Simulation summary

compound	space group	system	method	remark	result	observed
Sr2NiI	P21/m	-	PBEsol	-	ΔH_f -0.73 eV per atom	-
orthorhombic BrI	Cmcm	-3% isotropic strain within the (001) plane	revPBE0	-	computed band gap 2.95 eV	-
Pb2MgSnS4	R-3m	-	PET-OMAD-S (machine-learned potential)	-	lowest zone-centre optic mode frequency (negative when imaginary) 40.57 cm-1	-
monoclinic Ta₂Mo₅	C2/m	in the unit cell of V₂Mo₅	PBEsol	-	elastic Debye temperature θ_D 449.6 K	-
Ti2Ni4ZnAl	P-3m1	-1.2% uniaxial strain along [1-100]	HSE06	-	near-Fermi-level density of states (DOS, window half-width ≈ 0.2 eV) 0.622 states/eV per atom; E_strained − E_unstrained 0.796 meV per atom; uniaxial normal stress (compression negative) -1.728 GPa	-
hexagonal Pd₂Ge	P6₃/mmc	-	PBEsol	-	mean atomic volume 14.6 Å^3/atom	-
cubic Mg₆SnO₈	Fm3̄m	-	optB88-vdW	doubtful: it includes the strain energy of another functional's geometry	ΔH_f -2.84 eV per atom	-
rhombohedral Mg₂Ir₃Ga	R3̄m	in the unit cell of Mg₂Co₃Ga	HSE06	-	near-Fermi-level density of states (DOS, window half-width ≈ 0.2 eV) 0.619 states/eV per atom; G_VRH 38.92 GPa; isotropic Young's modulus in the Voigt–Reuss–Hill (VRH) scheme 110.6 GPa; C11 396.2 GPa; C12 338.3 GPa; C13 134.1 GPa	-
tetragonal lead tungstate	I4₁/amd	-	PBEsol	-	ΔH_f -1.90 eV per atom	PbWO4 (tetragonal, I41/a): formation enthalpy -1121.3 kJ/mol (298 K)
VNi	Pm-3m	-	rev-vdW-DF2	-	mean atomic volume 12.1 Å^3/atom	-
Sr3GeO	Pnma	+2.4% uniaxial strain along [010]	evGW0@r²SCAN	doubtful: the k-mesh, or the interpolation on it, may be too coarse	computed minimum direct energy gap 0.727 eV	-
CdZn6S7	R3m	-	r2SCAN	-	effective mass of electrons 0.20 mₑ	-
Fr2NiF6	Fm-3m	-	PBEsol	-	mean atomic volume 20.3 Å^3/atom	-
tetragonal Sc₃Al₂N₅	I4̄m2	-	PBEsol	-	effective mass of electrons 0.84 mₑ	-
Ca3ScPt4	P4/mmm	-	PBEsol	-	ΔH_f -0.91 eV per atom	-
Ba3SrTaNbO9	P3m1	+1% biaxial strain in the (0001) plane	evGW@r²SCAN	-	computed minimum direct energy gap 5.550 eV	-